[PBEsol with a finer k-mesh on r2SCAN+rVV10 geometries] orthorhombic (Pca2_1) Hf0.5Zr0.5O2(001) ferroelectric capacitor with W(110) electrodes at zero bias, 8 cation planes, ordered alloy, strained bcc tungsten electrodes, atomically sharp interfaces, single domain, cubic-fluorite-referenced polarization pointing from the bottom to the top electrode, one additional O atom between cation planes 5 and 6 from the bottom, areal density one per 79 Å², net charge zero (remark: not checked against measurements; includes a change in the film far from the defect): incorporation energy of the added O relative to O2 at 0 K, uncorrected = -0.98 eV
[PBEsol with a finer k-mesh on r2SCAN+rVV10 geometries] a shorted capacitor of polar (Pca21) Hf0.5Zr0.5O2 (001) between Mo(110) electrodes, 8 cation planes thick, ordered alloy, bcc Mo strained to fit the film, abrupt single-domain model, polarization counted from cubic fluorite, polarized from bottom to top, with one added O atom between cation planes 5 and 6 from the bottom, one per 79 Å², neutral cell (remark: not checked against measurements; the added atom left the layer that it was put in; the defect may be spread over several sites; includes a change in the film far from the defect): incorporation energy of the added O relative to O2 at 0 K, uncorrected = -3.61 eV